First-principles data

| Crystal | Case | Method | Remark | Result |
|---|---|---|---|---|
| amorphous In-Ga-Zn-O (In:Ga:Zn = 1:3:2) | In atom (bonded to 6 O at 2.12 to 2.24 Å), defect-free quenched configuration #6 | r²SCAN with semicore states | such values missed their lab check, which had only other elements; a learned potential made the glass | nuclear quadrupole interaction constant C_Q(¹¹⁵In) 144 MHz |
| clean Pt(111) | Cl atom (bonded to Mo, and to Pt of the surface; Cl-Mo 2.73 Å, Cl-surface Pt 2.34 Å) of intact adsorbed MoO2Cl2, areal coverage of 0.94 per square nanometer | PBEsol ΔSCF on r²SCAN+rVV10 geometries | not checked against measurements; partly dissociated, with a bond stretched by over 18% | ΔBE(Cl 2p3/2) vs. Cl bonded to Mo in MoO2Cl2(g) (adsorbate-free surface work function Φ added) -3.17 eV |
| clean Ru(0001) | surface Ru atom (bonded to H and 9 Ru; level with the adsorbate-free surface's top heavy atom) beside intact adsorbed Mo(NtBu)2(NMe2)2, areal coverage of 0.63 per square nanometer | PBEsol ΔSCF on r²SCAN+rVV10 geometries | its lab check passed, but had no case like this; partly dissociated, with a bond stretched by over 18% | BE(Ru 3d5/2) relative to the Fermi edge with single-line experimental calibration 279.67 eV; Ru 3d5/2 chemical shift referenced to the substrate's own Ru 3d5/2 line -0.32 eV |
| Ge | pair made of bismuth on a lattice site and sulfur on a lattice site, μ_tot(q = +1) = 0 μB, μ_tot(q = 0) = 1 μB | HSE06 | it has rearranged away from the named sites; one charge is never the lowest (negative U); from an extrapolated curve; such values missed their lab check | reorganisation energy λ for q = 0, starting at the q = +1 equilibrium geometry 0.22 eV; Huang–Rhys factor in charge state 0, starting from the geometry of charge state +1 23 |